Calculated properties

Formula	Symmetry	Functional	Magnetic moment [μB/atom]
Mn2TaV	Pmma	r²SCAN	0.12
CuNb2O6	P-1	r2SCAN+U	0.00
KMo2O8Pu	P-3m1	r2SCAN+U	0.42
FrV2S4	Pnnm	r²SCAN	0.00
CrCuNaSe3	P21/m	r²SCAN	0.42
Ag3TcCl8	C222	r2SCAN+rVV10	0.21
BeCr4CuS8	F-43m	r²SCAN	0.79
Ba4Ir	I41/amd	r²SCAN	0.06
Nb3Te4	C2/m	r²SCAN	0.00
GaMn4Ni15	P4/mmm	r²SCAN	1.15
Rb3K2US6	C2/m	r2SCAN+rVV10	0.08
BrFIU	R3m	r2SCAN+rVV10	0.75